First-principles data

ZrO2:Ge (6.25 cat%) in the monoclinic P21/c phase, Zr30Ge2O64 SQS supercell, one configuration, matched to the polar phase's (111) plane at +3% biaxial strain, own lowest-energy orientation by r2SCAN+rVV10 -> mean Ge charge state from Bader partitioning, positive for electron loss 2.50 e, mean Zr charge state from Bader partitioning, positive for electron loss 2.68 e, mean O charge state from Bader partitioning, positive for electron loss -1.33 e
Ge-doped antipolar orthorhombic Pbca Hf0.5Zr0.5O2 with 18.8% of the cation sites occupied by Ge, unstressed, disorder represented by a single Hf13Zr13Ge6O64 quasirandom cell by r2SCAN+rVV10 -> mean Ge charge state from Bader partitioning, positive for electron loss 2.50 e, mean Hf charge state from Bader partitioning, positive for electron loss 2.73 e, mean Zr charge state from Bader partitioning, positive for electron loss 2.69 e, mean O charge state from Bader partitioning, positive for electron loss -1.34 e
Hf0.5Zr0.5O2 in the tetragonal P42/nmc phase with 6.25% germanium substitution on the cation sublattice, Hf15Zr15Ge2O64 SQS supercell, one configuration, matched to the polar phase's (111) plane at -2% biaxial strain, own lowest-energy orientation by r2SCAN+rVV10 (remark: the tetragonal cell is distorted, and is tetragonal only on average) -> mean Ge charge state from Bader partitioning, positive for electron loss 2.51 e, mean Hf charge state from Bader partitioning, positive for electron loss 2.73 e, mean Zr charge state from Bader partitioning, positive for electron loss 2.69 e, mean O charge state from Bader partitioning, positive for electron loss -1.35 e
HfO2:Ge (25 cat%) in the monoclinic P21/c phase, unstressed, disorder represented by a single Hf24Ge8O64 quasirandom cell by r2SCAN+rVV10 (remark: the monoclinic phase is strongly distorted) -> mean Ge charge state from Bader partitioning, positive for electron loss 2.53 e, mean Hf charge state from Bader partitioning, positive for electron loss 2.72 e, mean O charge state from Bader partitioning, positive for electron loss -1.34 e
HfO2:Ge (18.8 cat%) in the monoclinic P21/c phase, unstressed, disorder represented by a single Hf26Ge6O64 quasirandom cell by r2SCAN+rVV10 (remark: the monoclinic phase is strongly distorted) -> mean Ge charge state from Bader partitioning, positive for electron loss 2.52 e, mean Hf charge state from Bader partitioning, positive for electron loss 2.73 e, mean O charge state from Bader partitioning, positive for electron loss -1.34 e
orthorhombic Pbca (antipolar) ZrO2 doped with Ge at a 6.25% cation-site fraction and made O-deficient by uncompensated vacancies on 1.56% of O sites, unstressed, disorder represented by a single Zr30Ge2O63 quasirandom cell by r2SCAN+rVV10 -> mean Ge charge state from Bader partitioning, positive for electron loss 1.93 e, mean Zr charge state from Bader partitioning, positive for electron loss 2.69 e, mean O charge state from Bader partitioning, positive for electron loss -1.34 e
random diamond-cubic Ge0.917Sn0.083 alloy by DFT-r2SCAN -> mean QTAIM (Bader) charge of Ge -0.03 e, mean QTAIM (Bader) charge of Sn 0.31 e
Ge-Ti co-doped m-Hf0.5Zr0.5O2 (P21/c), 3.12 cat% Ge and 3.12 cat% Ti, unstressed, disorder represented by a single Hf15Zr15GeTiO64 quasirandom cell by r2SCAN+rVV10 -> mean Ge charge state from Bader partitioning, positive for electron loss 2.51 e, mean Hf charge state from Bader partitioning, positive for electron loss 2.72 e, mean Zr charge state from Bader partitioning, positive for electron loss 2.68 e, mean Ti charge state from Bader partitioning, positive for electron loss 2.35 e, mean O charge state from Bader partitioning, positive for electron loss -1.34 e